DFT results

Calculations on the Au_In defect in c-In2O3 (charge +1, spin 1/2, on the In site with 6 O at a mean 2.18 Å, about Ci symmetry) with r²SCAN on HSE06 geometries (remark: this charge is never the stable one) yield a summed spin population Σρ(Au) of 0.37 electrons, a summed spin population Σρ(In) of 0.00 electrons and a summed spin population Σρ(O) of 0.63 electrons.